When a sheet of Li2TeCl6 (space group P-31m) (1 layer) is calculated with HISS+SOC, the electron effective mass is 1.66 m_e.

When a 2D sheet of Nb₂Mo₂O₁₁ (space group R-3m) (2-layer) is calculated with HSE12, the electron effective mass is 0.55 m_e.

When Cd3Zn2SeTe4 (space group Imm2) is calculated with WC, the electron effective mass is 0.06 m_e.

We ran r²SCAN+rVV10 on Rb4ICl7 (space group Amm2) (remark: doubtful) and found that its electron effective mass is 1.43 m_e.

We ran HISS on In₅GaAs₂Sb₄ (space group C2) and found that its electron effective mass is 0.03 m_e.

When SrGaTaO₅ (space group C2/c) is calculated with DFT (PBEsol), the electron effective mass is 0.66 m_e.

When Sb₂Te₃ (space group Fdd2) is calculated with r2SCAN meta-GGA (remark: doubtful: it relaxed to a cell whose proportions differ from the given one's by over 8%), the electron effective mass is 0.17 m_e.

We ran AK13 on Rb₂BaCd₂SeS₃ (space group Cm) and found that its electron effective mass is 0.72 m_e.